reduced-density amorphous InGaZnO4 (ρ = 5.24 g cm⁻³), Zn atom (neighbours O at 1.99, 2.03, 2.08 and 2.09 Å; H at 1.83 Å; nearest metal Zn at 2.93 Å; 1.83 Å from the defect) at interstitial H (charge -1; as H on metal; nearest metals Zn at 1.8 Å, In at 1.9 Å, Zn at 2.7 Å, Ga at 2.7 Å and In at 2.8 Å) by r²SCAN (remark: such values missed their lab check; a learned potential made the glass; usually not the lowest form at this charge; includes a lasting rearrangement of the glass) => C_Q(⁶⁷Zn) 14.2 MHz, quadrupole asymmetry parameter η 0.52